{"formula": "YS on InAs(110)", "xc": "r2SCAN with HSE06 band edges", "remark": "this method failed its lab check", "n-type SBH [eV]": -0.32, "p-type SBH [eV]": 0.57}
{"formula": "Y3Ge5/Ge interface with Y3Ge5(0001) ∥ Ge(111)", "xc": "DFT-HSE06", "remark": "an idealized interface; the same calculation in r2SCAN failed its lab check", "barrier height for electrons (ΦB,n) [eV]": 0.11, "φB,p [eV]": 0.64}
{"formula": "Au on AlGaN2(10-10)", "xc": "r2SCAN with HSE06 band edges", "remark": "this method failed its lab check", "n-type SBH [eV]": 2.21, "p-type SBH [eV]": 1.98}
{"formula": "tetragonal TiAl(110)/MgAgAs-type HoAuSn(110) interface", "xc": "r2SCAN+rVV10 with HSE06 band edges", "remark": "this method failed a lab check: a barrier's change between two metals on one substrate; 4f levels left out", "n-type SBH [eV]": 0.08, "p-type SBH [eV]": -0.04}
{"formula": "B1 HoAs(100)/cubic GaAs(100) interface", "xc": "r2SCAN+rVV10 with HSE06 band edges", "remark": "this method failed a lab check: a barrier's change between two metals on one substrate; 4f levels left out", "n-type SBH [eV]": 1.28, "p-type SBH [eV]": 0.03}
{"formula": "amorphous Nb0.7Al0.3O2.2 on 4H-SiC", "xc": "r2SCAN with hybrid band edges", "remark": "a learned potential made the glass; this method failed a lab check: barrier for electrons", "conduction-band offset ΔEc (Nb0.7Al0.3O2.2 relative to 4H-SiC) [eV]": -0.05}
{"formula": "Ti3Ir on SiGe(110)", "xc": "r2SCAN with HSE06 band edges", "remark": "this method failed its lab check", "n-type SBH [eV]": 0.59, "p-type SBH [eV]": 0.45}
{"formula": "Ta2AlC on AlGaN2(000-1)", "xc": "r2SCAN with HSE06 band edges", "remark": "this method failed its lab check", "n-type SBH [eV]": 1.87, "p-type SBH [eV]": 2.31}
{"formula": "LaB6 on AlN(000-1)", "xc": "r2SCAN with HSE06 band edges", "remark": "this method failed its lab check", "n-type SBH [eV]": 2.58, "p-type SBH [eV]": 3.03}
{"formula": "Pb(111) deposited on X2 oxyorthosilicate-type Y2SiO5(001)", "xc": "r2SCAN+rVV10 with HSE06 band edges", "n-type SBH [eV]": 2.88}
{"formula": "Y deposited on GaP(110)", "xc": "r2SCAN with HSE06 band edges", "remark": "this method failed a lab check: a barrier's change between two contacts on one III–V crystal; this method failed a lab check: a barrier's change between two nitrides or other such compounds on Si or Ge", "n-type SBH [eV]": 1.10, "p-type SBH [eV]": 1.13}
{"formula": "RhSb deposited on Si(111)", "xc": "r2SCAN with HSE06 band edges", "remark": "this method failed its lab check", "n-type SBH [eV]": 0.34, "p-type SBH [eV]": 0.78}
{"formula": "Tl(0001) deposited on HfO2(110) (polar orthorhombic hafnia type)", "xc": "r2SCAN+rVV10 with HSE06 band edges", "n-type SBH [eV]": 2.49}
{"formula": "Al3Sc(111) deposited on wurtzite-type AlN(11−20)", "xc": "r2SCAN+rVV10 with HSE06 band edges", "n-type SBH [eV]": 2.41}
{"formula": "PdSn3 deposited on InAlAs2(001)", "xc": "r2SCAN with HSE06 band edges", "remark": "this method failed its lab check", "n-type SBH [eV]": 0.73, "p-type SBH [eV]": 0.63}
{"formula": "YPt2 deposited on AlN(0001)", "xc": "r2SCAN with HSE06 band edges", "remark": "this method failed its lab check", "n-type SBH [eV]": 3.01, "p-type SBH [eV]": 2.60}
{"formula": "Hf5Si3 on InP(001)", "xc": "r2SCAN with HSE06 band edges", "remark": "this method failed its lab check", "n-type SBH [eV]": 0.29, "p-type SBH [eV]": 1.05}
{"formula": "ErS deposited on diamond(110)", "xc": "r2SCAN with HSE06 band edges", "remark": "this method failed its lab check; 4f levels left out", "n-type SBH [eV]": 4.21, "p-type SBH [eV]": 1.09}
{"formula": "face-centered cubic Pd(100)/orthorhombic Sb2Se3(100) interface", "xc": "r2SCAN+rVV10 with HSE06 band edges", "remark": "this method failed a lab check: a barrier's change between two metals on one substrate", "n-type SBH [eV]": 1.04, "p-type SBH [eV]": 0.30}
{"formula": "a-Sc0.7Tb0.3O1.5/SiGe stack", "xc": "r2SCAN with hybrid band edges", "remark": "a learned potential made the glass; this method failed its lab check; 4f levels left out", "conduction-band offset ΔEc (Sc0.7Tb0.3O1.5 relative to SiGe) [eV]": 2.136, "valence-band offset ΔEv (barrier for holes) [eV]": 2.717}
{"formula": "Fd-3m LaNi2(111) on P63/mmc BN(0001)", "xc": "r2SCAN+rVV10 with HSE06 band edges", "remark": "this method failed a lab check: a barrier's change between two metals on one substrate", "n-type SBH [eV]": 1.49, "p-type SBH [eV]": 4.03}
{"formula": "MoN deposited on AlSb(001)", "xc": "r2SCAN with HSE06 band edges", "remark": "this method failed a lab check: a barrier's change between two contacts on one III–V crystal; this method failed a lab check: a barrier's change between two nitrides or other such compounds on Si or Ge", "n-type SBH [eV]": 0.87, "p-type SBH [eV]": 0.71}
{"formula": "hexagonal Mo2GaC(0001)/cubic SrO(100) interface", "xc": "r2SCAN+rVV10 with HSE06 band edges", "remark": "this method failed a lab check: a barrier's change between two metals on one substrate", "n-type SBH [eV]": 1.42, "p-type SBH [eV]": 3.36}
{"formula": "Ni2P deposited on AlGaN2(0001)", "xc": "r2SCAN with HSE06 band edges", "remark": "this method failed its lab check", "n-type SBH [eV]": 2.40, "p-type SBH [eV]": 1.78}